Task: estimate the HSE06@PBE result for Mg2HfSnO6 (space group P4/mmm).
Answer: calculated band gap 2.24 eV